compound	space group	system	functional	remark	result
BCl3 adsorbed on fluorinated bixbyite In2O3(111), with 10.1 F per nm²	-	coverage 0.56 per nm², intact	r2SCAN+rVV10	one of several forms of this termination; a bond of the surface opens	E_def(surface) 1.25 eV; adsorbate deformation energy 1.73 eV; E_int between the deformed adsorbate and surface -4.67 eV; ΔE_c,nl on adsorption (nonlocal dispersion term) -0.35 eV; change in zero-point energy upon adsorption 0.04 eV; harmonic wavenumber of the highest-frequency adsorbate mode 939 cm^-1
ordered Hf₀.₅Zr₀.₅O₂	Pc	Sb_Hf center, net magnetization 0 μB (q = -3), 1 μB (q = -4), metastable geometry for q = -4	HISS	one charge is never the lowest (negative U); the same atoms are lower as another defect; the host also self-traps holes; such values missed their lab check	vertical transition energy for radiative hole capture, initial charge state -4 4.59 eV
one indium atom adsorbed on the bare (0001) face of β-phase Si₃N₄	-	-	transition-state theory on HSE06//r2SCAN+rVV10	the same calculation in r2SCAN+rVV10 missed its lab check on barriers; the adatom is metastable, as it's lower once it enters or rearranges the surface; the surface is metastable, as it has a lower form; the prefactor is assumed, and may be tenfold off	single-path hopping rate in the most favourable direction at 25 °C 12 s⁻¹; single-path hopping rate in the most favourable direction at 100 °C 3400 s⁻¹; single-path hopping rate in the most favourable direction at 250 °C 2.3e+06 s⁻¹; single-path hopping rate in the most favourable direction at 400 °C 9.1e+07 s⁻¹
unmodified (1̄11) face of monoclinic-phase HfO₂	-	ligand transfer O* + Htfac → O-H* + tfac* (tfac = trifluoroacetylacetonate), which hands tfac to a top Hf atom (originally bonded to 6 O), simulation cell with a 1.31 nm² cross-section parallel to the surface	HSE06-D3(BJ)//r2SCAN+rVV10	not checked against measurements	energy of adsorption before the reaction step (negative if bound) -1.45 eV; reaction energy referenced to the separated reactants -2.59 eV; ΔE_rxn from separated reactants to product, lowest-energy surface structure found -2.91 eV
non-crystalline Ru₄₅Si₃₀O₂₅	-	simulated melt quench, clamped nuclei	PBEsol + Kubo-Greenwood	the same calculation in r2SCAN missed its lab check on glasses; the true value may be far higher, owing to localization; its elements have begun to separate, so it may depend on the cell's size; a learned potential made the glass	resistivity at 0 K 324 uOhm cm
hafnon (HfSiO₄)	-	V_O-F_O, charge 0, spin 1/2, about Cs symmetry, nucleus: F with 2 Hf at 2.06 to 2.27 Å and 1 Si at 2.35 Å, part of the defect, 2.35 Å from the atom with the most spin	r2SCAN on HSE06 geometries	this charge is never the stable one; in a test radical the isotropic part was over 25% off the all-electron value	isotropic part of the fluorine-19 hyperfine coupling 536 MHz; ¹⁹F dipolar hyperfine coupling T (A∥ = A_iso + 2T) 53.1 MHz
α-cristobalite SiO2(101) with 4.9 single silanols per nm²	-	band of the Zn-C stretch of CH2 bonded to C and Zn (mixed with the bend of OH bonded to Hf and Si; one mode per cell) at the reacting site after the step Hf-O-H* + ZnEt2 → Hf-O-ZnEt* + C2H6 (earlier: HfCl4 binds at O-H and loses Cl as HCl, then H2O replaces the grafted group's Cl with OH, releasing HCl (three times)), 1.6 nm² cell	r2SCAN+rVV10	the product may have lower forms; less sure, as it couples to atoms that were held	contrib. of named motion to band 32 %
clean TiN(100)	-	ordered monolayer of the phosphonic acid C18H39O3P (R-PO(OH)2 → RPO3H* + ½ H2, R = octadecyl)	r2SCAN+rVV10 on rev-vdW-DF2 geometries	this kind of calculation missed its lab check	packing density with the lowest energy per molecule among 3.2, 3.74 and 4.48 4.48 molecules/nm²
diffusion of the pair of substitutional F and a vacancy on N sites in bulk WC-type TaN	-	-	RPBE	not checked against measurements	E_m 3.42 eV
amorphous oxide with a metal composition of In:Ga:Zn = 1:1:4	-	O atom (bonded to 1 In and 3 Zn at 1.95 to 2.21 Å), defect-free quenched configuration #6	r2SCAN with semicore states	such values missed their lab check; a learned potential made the glass	nuclear quadrupole coupling constant C_Q of ¹⁷O -1.88 MHz
H-Si(111) surface with each top Si atom singly terminated	-	etch step (*Si)3Si(CH3) + H2O(g) → (*Si)2Si(CH3)(OH) + *SiH (H2O breaking the Si-Si back bond), computational cell spanning 1.15 nm² in the surface plane	transition-state theory on rev-vdW-DF2//r2SCAN+rVV10	r2SCAN+rVV10 missed its lab check on barriers	log10 of the forward rate per vacant site (s⁻¹) from the gas at a reactant partial pressure of 1 Torr and 25 °C -29.7; log10 of the forward rate per vacant site (s⁻¹) from the gas at a reactant partial pressure of 1 Torr and 250 °C -16.2; log10 of the forward rate per vacant site (s⁻¹) from the gas at a reactant partial pressure of 1 Torr and 600 °C -8.8; log₁₀[k(25 °C)/s⁻¹] for reaction from the adsorbed complex -23.9
elementary step CHOH* + * → HCO* + H* on Ir(100)	-	-	optB88-vdW//rev-vdW-DF2	the same calculation in rev-vdW-DF2 missed its lab check	forward barrier E_a,fwd, referenced to the adsorbed reactant 0.47 eV
Si dangling bond (backed by three C) with added NH2 near the interface of SiO2 on the polar faces of 4H-SiC (model 3)	-	0.7 Å deep in 4H-SiC, interface 1, Si-face (0001) 4H-SiC/SiO₂	DFT (r2SCAN)	one site in one model; its depth differs with its charge; this method missed its lab check	d(N-H), q = 0 1.011 Å; N-H stretch harmonic vibrational frequency in the 0 charge state 3568 cm^-1; N-H stretching-mode wavenumber including anharmonicity, charge state 0 3426 cm^-1; harmonic ω(N-D) at charge state 0 2607 cm^-1; anharmonic ν(N-D), q = 0 2531 cm^-1
added Bi atom in a-Ru₈₀P₂₀	-	geometry-optimized from the largest cavities, site average	RPBE on r2SCAN geometries	not checked against measurements; a learned potential made the glass	heat of solution relative to bulk Bi 2.17 eV
As on Ga's site with added H near the interface of Al2O3 on cation-terminated In0.5Ga0.5As(001)	-	0.6 Å into In₀.₅Ga₀.₅As from interface 1 (cation-terminated top (001) face of In₀.₅Ga₀.₅As, in contact with Al₂O₃)	DFT (r2SCAN)	one site in one model; shallow levels aren't counted; the passivant doesn't stay bonded at the defect; includes a wider rearrangement of the stack	stable charge state across the In₀.₅Ga₀.₅As band gap 1 e
amorphous oxide with a metal composition of In:Ga:Zn = 5:1:6	-	O atom (bonded to 2 In and 2 Zn; 3.30 Å from the defect) at interstitial H (charge +1; as a hydroxyl; nearest metals Zn at 2.4 Å, Ga at 2.6 Å, Zn at 2.6 Å, Zn at 2.7 Å and In at 2.8 Å)	LAK on r2SCAN geometries	such values missed their lab check; a learned potential made the glass	nuclear quadrupole coupling constant C_Q of ¹⁷O 1.27 MHz